compound; space group; method; electronic density of states at the Fermi level N(EF) [per eV per atom]
Mg11Rh2; I-43m; r²SCAN; 0.45
Sr6PdAu5; Cmmm; r²SCAN; 0.62
Sc6GeC2S3; C2/m; r²SCAN; 0.12
Sc3TeS; P21/m; r²SCAN; 0.65
La2Ni2SbAs; P-6m2; r²SCAN; 0.38
Ca5InAl5; P-6m2; r²SCAN; 0.43
Y4AlSb; F-43m; r²SCAN; 0.47
NiAuBi; F-43m; r²SCAN; 0.43
Mo2Si; I4/mcm; r²SCAN; 0.72
Pd2Cu2Au; C2/m; r²SCAN; 0.30
PdAgAu; I4mm; r²SCAN; 0.36
Nb5Rh6Ga; Immm; r²SCAN; 0.48
LaRuP2; P21/m; r²SCAN; 0.42
Y4UP5; Immm; r²SCAN; 0.18
Nb2CoRh; P4/mmm; r²SCAN; 0.81
Y4Ga5Si2; P2/m; r²SCAN; 0.47
Y3SnN; Cmcm; r²SCAN; 0.55
Sc2OsZn; P4/mmm; r²SCAN; 0.51
MgZr5Ni6; Immm; r²SCAN; 0.80
Sc4CoNi; C2/c; r²SCAN; 0.76
FeRh8Pt2; C2/m; r²SCAN; 1.17
Ni5Ga2Te4; P-3m1; r²SCAN+rVV10; 0.50
Co7Pt6; R-3m; r²SCAN; 0.74
AgSnSe; P21/c; r²SCAN+rVV10; 0.16
Sr5GeSi2; I4/mcm; r²SCAN; 0.28
La2Cu3AuGe4; P-4m2; r²SCAN; 0.33
Th2Pt4BeSi3; P-4m2; r²SCAN; 0.54
MgZrHg2; P4/mmm; r²SCAN; 0.53
Sr2Pd2Al; C2/c; r²SCAN; 0.24
Ba2InGe2; C2/m; r²SCAN; 0.51
FeRh6Ga5; Cmmm; r²SCAN; 0.31
SrCaPd5Ge2; P4/mmm; r²SCAN; 0.45